Formula	Case	Functional	Remark	Result
cyclo-C(CH2CH3)(SiH3)CHCHCHCH adsorbed on the Ni/Si-terminated NiSi(111) surface	-	rev-vdW-DF2	some starts fell apart, so it may be short-lived	shortest bond from adsorbate C to surface Si 1.90 Å; shortest bond from adsorbate C to surface Ni 2.11 Å; longest C-C bond length within the adsorbate 1.55 Å; C-Si bond length within the adsorbate 1.93 Å; longest Si-H bond length within the adsorbate 1.50 Å
C/C54-TiSi2(111) (Si-terminated, 13.2 preadsorbed Si/nm²)	cell cross-section 1.36 nm^2	rev-vdW-DF2	the search may have missed a lower arrangement of the layer	shortest bond from adsorbate C to surface Si 1.86 Å